First-principles data

Crystal & System & Theory & Remark & Result \\
\hline
bare TiN(100) surface & one impact of a neutral 25 eV F atom, perpendicular incidence, aimed at a spot 0.1 Å from the uppermost Ti, trajectory missing an Ti at 0.2 Å depth by 0.10 Å and an N at 2.2 Å depth by 0.10 Å, substrate temperature 0 K, depths below the highest host atom, negative above it & r2SCAN molecular dynamics & one trajectory, not a mean & kinetic energy of the projectile (at 0.5 fs) 27.94 eV; kinetic energy of the projectile (at 4.2 fs) 28.97 eV; kinetic energy of the projectile (at 7.9 fs) 29.66 eV; kinetic energy of the projectile (at 12.5 fs) 6.94 eV; kinetic energy of the projectile (at 13.3 fs) 1.84 eV; kinetic energy of the projectile (at 21.5 fs) 9.48 eV \\
isolated graphene monolayer & one impact of a neutral 25 eV Ar atom, perpendicular incidence, nominal impact point 0.1 Å from the midpoint of the top layer's widest interatomic gap, incidence axis 1.32 and 1.36 Å from C atoms in that layer, T$_s$ = 0 K, depth zero at the host's topmost atom and increasing into the bulk & r2SCAN molecular dynamics & one trajectory, not a mean & kinetic energy of the projectile (at 71.4 fs) 1.73 eV \\
adsorbate-free W(110) & one impact of a neutral 25 eV Kr atom, normal incidence, aimed 0.1 Å from the topmost W atom, impact parameters 0.10 Å to top-layer W and 1.48 Å to W lying 2.1 Å below the top, slab temperature 0 K, depth measured from the topmost host atom (negative above it) & r2SCAN molecular dynamics & one trajectory, not a mean & kinetic energy of the projectile (at 1.3 fs) 25.04 eV; kinetic energy of the projectile (at 9.8 fs) 25.05 eV; kinetic energy of the projectile (at 18.4 fs) 24.98 eV; kinetic energy of the projectile (at 27 fs) 24.16 eV; kinetic energy of the projectile (at 36.2 fs) 15.10 eV; kinetic energy of the projectile (at 42.6 fs) 1.45 eV \\
GaN(0001), with three Cl for every four top Ga atoms & one impact of a neutral 35 eV Ar atom, incident along the normal, on a line that passes 1.42 Å from Cl 1.8 Å above the top and 0.16 Å from Ga 0.1 Å below the top, slab at 0 K, depths below the host's highest atom, negative above it & r2SCAN molecular dynamics & the total energy wasn't well conserved; one trajectory, not a mean & kinetic energy of the projectile (at 1 fs) 35.03 eV; kinetic energy of the projectile (at 6 fs) 34.96 eV; kinetic energy of the projectile (at 11 fs) 34.19 eV; kinetic energy of the projectile (at 16.2 fs) 30.82 eV; kinetic energy of the projectile (at 21.7 fs) 24.32 eV; kinetic energy of the projectile (at 28 fs) 20.82 eV \\
β-Si3N4(0001) with 6.0 NH2 and 6.0 NH per nm² & one impact of a neutral 25 eV Ar atom, incident along the normal, aimed at a point 0.1 Å from the highest Si atom, on a line that passes 0.52 Å from H 0.9 Å above the top and 0.98 Å from N at the top, slab at 0 K, depths below the host's highest atom, negative above it & r2SCAN molecular dynamics & one trajectory, not a mean & kinetic energy of the projectile (at 1.2 fs) 25.01 eV; kinetic energy of the projectile (at 7.1 fs) 24.95 eV; kinetic energy of the projectile (at 13 fs) 24.24 eV; kinetic energy of the projectile (at 19 fs) 20.44 eV; kinetic energy of the projectile (at 25.7 fs) 14.28 eV; kinetic energy of the projectile (at 34 fs) 10.01 eV \\
surface-chlorinated monoclinic HfO$_2$($\bar{1}$11), Cl coverage 2.3 terminal + 6.9 bridging per nm² & one impact of a neutral 50 eV Ar atom, incident along the normal, aimed at a point 0.1 Å from the highest Hf atom, on a line that passes 0.10 Å from Hf at the top and 1.27 Å from O 1.5 Å below the top, slab at 0 K, depths below the host's highest atom, negative above it & r2SCAN molecular dynamics & one trajectory, not a mean & kinetic energy of the projectile (at 0.8 fs) 50.02 eV; kinetic energy of the projectile (at 5 fs) 49.96 eV; kinetic energy of the projectile (at 9.2 fs) 49.39 eV; kinetic energy of the projectile (at 13.4 fs) 47.19 eV; kinetic energy of the projectile (at 17.8 fs) 42.30 eV; kinetic energy of the projectile (at 22.7 fs) 23.77 eV \\
α-Al$_2$O$_3$(0001), hydroxylated (bridging OH: 15.3 per nm²) & one impact of a neutral 25 eV Ar atom, incident normal to the surface, aimed at a point 0.1 Å from the highest Al atom, on a line 1.63 Å from H 0.8 Å above the top and 1.67 Å from H 0.8 Å above the top, slab at 0 K, depths below the host's highest atom, with negative values above it & r2SCAN molecular dynamics & the total energy wasn't well conserved; one trajectory, not a mean & kinetic energy of the projectile (at 67.5 fs) 0.87 eV; kinetic energy of the projectile (at 88.5 fs) 3.16 eV; kinetic energy of the projectile (at 103.5 fs) 4.78 eV; kinetic energy of the projectile (at 117 fs) 5.25 eV; kinetic energy of the projectile (at 129 fs) 5.30 eV; kinetic energy of the projectile (at 141 fs) 5.30 eV \\
Cl/Si(100) at a coverage of 10.2 atoms/nm² (starting from the clean p(2×2) buckled-dimer surface) & one impact of a neutral 25 eV Kr atom, θ$_i$ = 0°, b = 1.55 Å from Cl at −0.7 Å and 1.81 Å from Cl at −1.9 Å relative to the top, T$_{slab}$ = 0 K, depth positive below the host's top atom and negative above & r2SCAN molecular dynamics & one trajectory, not a mean & kinetic energy of the projectile (at 1.3 fs) 25.03 eV; kinetic energy of the projectile (at 9.8 fs) 24.97 eV; kinetic energy of the projectile (at 18.4 fs) 24.42 eV; kinetic energy of the projectile (at 27.2 fs) 22.11 eV; kinetic energy of the projectile (at 34.7 fs) 18.72 eV; kinetic energy of the projectile (at 36.7 fs) 17.93 eV \\
adsorbate-free Mo(110) & one impact of a neutral 50 eV Ar atom, angle to normal: 75°, impact parameters: 1.83 Å and 1.43 Å (two top-layer Mo atoms), slab temperature: 0 K, depth origin: topmost host atom, positive downward & r2SCAN molecular dynamics & one trajectory, not a mean & kinetic energy of the projectile (at 0.8 fs) 49.90 eV; kinetic energy of the projectile (at 5 fs) 49.89 eV; kinetic energy of the projectile (at 9.2 fs) 49.87 eV; kinetic energy of the projectile (at 13.4 fs) 49.84 eV; kinetic energy of the projectile (at 17.6 fs) 49.83 eV; kinetic energy of the projectile (at 21.8 fs) 49.82 eV \\
adsorbate-free Ru(0001) & one impact of a neutral 25 eV H atom, incidence along the surface normal, impact parameter 0.77 Å with respect to first-layer Ru and 1.30 Å with respect to Ru at 2.0 Å depth, surface temperature 0 K, depth counted downward from the top host atom & r2SCAN molecular dynamics & one trajectory, not a mean; leaves out the loss to the electrons, which may be larger & kinetic energy of the projectile (at 0.1 fs) 25.47 eV; kinetic energy of the projectile (at 1 fs) 26.67 eV; kinetic energy of the projectile (at 1.9 fs) 27.56 eV; kinetic energy of the projectile (at 2.8 fs) 23.24 eV; kinetic energy of the projectile (at 3.8 fs) 19.21 eV; kinetic energy of the projectile (at 4.8 fs) 25.92 eV \\
single layer of WSe$_2$ & one impact of a neutral 25 eV H atom, 0° incidence, targeted 0.1 Å from the highest W, straight-line path 1.84 Å from one top-layer Se atom and 1.87 Å from another, 0 K slab, z positive into the surface from the host's highest atom & r2SCAN molecular dynamics & one trajectory, not a mean & kinetic energy of the projectile (at 0.1 fs) 25.07 eV; kinetic energy of the projectile (at 1 fs) 25.08 eV; kinetic energy of the projectile (at 1.9 fs) 24.92 eV; kinetic energy of the projectile (at 2.9 fs) 24.45 eV; kinetic energy of the projectile (at 3.8 fs) 24.47 eV; kinetic energy of the projectile (at 4.7 fs) 18.06 eV \\
amorphous SiO$_2$ with a free OH surface concentration of 1.4 × 10¹⁴ cm⁻² & one impact of a neutral 25 eV Cl atom, incidence along the surface normal, impact parameter 0.34 Å with respect to O at 0.6 Å depth and 1.46 Å with respect to Si at 1.2 Å depth, surface temperature 0 K, depth counted downward from the top host atom & r2SCAN molecular dynamics & one trajectory, not a mean; a learned potential made the glass & kinetic energy of the projectile (at 0.8 fs) 25.08 eV; kinetic energy of the projectile (at 6.2 fs) 25.18 eV; kinetic energy of the projectile (at 11.5 fs) 24.72 eV; kinetic energy of the projectile (at 17.2 fs) 19.22 eV; kinetic energy of the projectile (at 22 fs) 10.80 eV; kinetic energy of the projectile (at 25 fs) 7.03 eV \\